Cd3Zn2Te5 [Imm2, #44] by DFT-r2SCAN → heat of formation -0.56 eV per atom
chalcopyrite magnesium silicon nitride by DFT-PBEsol → volume per atom 10.6 Å^3/atom
Sc4AlInN6 [Cmmm, #65] by DFT-PBE → G_VRH 137.0 GPa, E_VRH 332.5 GPa, max. Γ phonon freq. (computed cell) 602.6 cm-1
(0 0 1) Rb5H4Cl surface [I4/mmm, #139], 9.3 Å thick by DFT-r2SCAN → ionization potential (IP) 3.69 eV
cesium graphite (CsC8) [P6/mmm, #191], (10-10) facet, 8.6 Å thick by PET-OMat-S (machine-learned potential) → surface formation energy 2.38 J/m²
TaNb2C3 [Immm], (010) surface, 4.4 Å film by DFT-PBEsol (remark: doubtful) → DOS near EF (about ±0.2 eV) 0.352 states/eV per atom
Nb3VSe8 [P3m1], neutral Nb vacancy (site 1 of 3), 36-atom cell by PBE+D3(BJ) → DOS near EF (about ±0.4 eV) 0.656 states/eV per atom, spin polarization near EF -6.27 %, net spin magnetisation per cell 2.596 μ_B, maximum site-projected spin moment 0.766 μ_B
Ge3Si3N8 [R3], neutral Ge vacancy, 28-atom cell by DFT-PBEsol → average outward displacement of the defect's nearest neighbors -0.016 Å, displacement d_max of the most displaced host atom 0.139 Å
β-Si3N4 [P63/m], neutral Si vacancy, 28-atom cell by DFT-r2SCAN (remark: doubtful) → net spin magnetisation per cell 4 μ_B
(11-20) Ge3Si surface [P3m1, #156], 4.0 Å film with H-terminated surfaces by DFT-PBE → calculated E_gap 2.60 eV
CoNiCuAl [I-4m2], neutral Co-on-Al antisite, 32-atom cell by DFT-PBEsol → DOS near EF (about ±0.4 eV) 1.069 states/eV per atom, spin polarization near EF -51.43 %, net spin magnetisation per cell 10.89 μ_B, maximum site-projected spin moment 1.554 μ_B
K2WBr5Cl [I4mm, #107] by DFT-PBEsol (remark: doubtful: it includes the strain energy of another functional's geometry) → heat of formation -1.18 eV per atom
In2PAs [I-42d, #122], neutral In(As) defect, cell size N_atoms = 32 by DFT-PBEsol → calculated E_LUMO − E_HOMO 0.000 eV
orthorhombic ruthenium diboride, N(B) defect, substituted fraction x = 1/16 by DFT-r2SCAN (remark: doubtful: it includes the strain energy of another functional's geometry) → substitution energy E_sub 1.35 eV
Zr2ScRu3P3 [Amm2] by MACE-MPA-0 (machine-learned potential) → heat of formation -1.14 eV per atom
InGaO3 [R-3] by WC → calculated E_gap 1.64 eV [experimental value: InGaO3 (β-Ga2O3 type, C2/m): band gap = 3.3 eV (approximate)]
TaSi2 [P3112], Sb substituting for Si, 1 in 18 by DFT-PBEsol → DOS near EF (about ±0.4 eV) 0.310 states/eV per atom
WMoO6 [Pmn21, #31] by rev-vdW-DF2 → average electron effective mass 0.77 m_0
Zr [Cmcm], Ca substituting for Zr, under -1.5% of biaxial strain in the (10-10) plane, 12.5% Ca by DFT-PBE → unit-cell parameter a 3.174 Å, lattice constant b 5.816 Å, c 5.096 Å, mean dopant-site bond length (CN = 12) 3.235 Å, volume change per atom 2.250 %
Au [Im-3m], (111) surface, 3.7 Å film by DFT-PBEsol → work function φ 5.17 eV [experimental value: Au (Fm-3m): work function = 5.33 eV (single crystal, (111) face, recommended from several methods)]
(11-20) Sn2GeSi surface [P3m1, #156], 4.3 Å film with H-terminated surfaces by DFT-PBE → slab thickness between the outermost non-H nuclei 2.302 Å, shortest distance between non-H atoms 2.416 Å
TiFeI6 [R3, #146], two-dimensional crystal, layer number N = 1 by rVV10 → average distance from each atom to its closest neighbor 2.792 Å, separation of the outermost nuclei along the surface normal 3.244 Å, unit-cell parameter a 6.988 Å
zinc-blende GaN [F-43m], (110) surface, 9.5 Å film by DFT-PBEsol → average distance from each atom to its closest neighbor 1.903 Å, slab thickness between the outermost nuclei 8.013 Å, shortest interatomic contact 1.842 Å
Ga4PN3 [Cm] by DFT-r2SCAN → calculated E_gap 0.00 eV
HfZrTiN3 [P3m1, #156], neutral N(i) defect, biaxially strained by +1.5% in the (0001) plane, supercell of 24 atoms, pure-element chemical potentials by DFT-r2SCAN (remark: doubtful: it includes the strain energy of another functional's geometry) → formation energy 3.57 eV
BiSbSe2Te [R3m], sheet, 2 layers by PBE0@PBE (remark: doubtful) → ionization potential (IP) 5.81 eV
TiSnSe4 [P21/m], sheet, 1 layer by r2SCAN+rVV10 → electron affinity 5.40 eV
(1 1 0) L10 CoPt surface [P4/mmm, #123], 9.4 Å thick by DFT-PBEsol → surface formation energy 2.59 J/m²
Ge2STe [Cm], neutral Te-on-S antisite (site 1 of 2), 32-atom cell by HSE06@PBE → calculated largest spacing between adjacent energy levels near the Fermi level 0.565 eV, calculated E_LUMO − E_HOMO 0.565 eV
Al12P10SbAs [Amm2] by GFN1-xTB (tight binding) → B0 58 GPa
(0 1 0) Mg2Be4P3N surface [Cm, #8], 7.0 Å thick by vdW-DF-cx (remark: doubtful: it includes the strain energy of another functional's geometry) → surface formation energy 1.02 J/m²
CrSb2 [Pnnm], (010) surface, 13.5 Å film by DFT (LDA) → calculated E_gap 0.00 eV [experimental value: bulk CrSb2 (marcasite/loellingite type, Pnnm): band gap = 0.14 eV (200 to 260 K, thermal gap, from slope Eg/2kT, resistivity vs temperature)]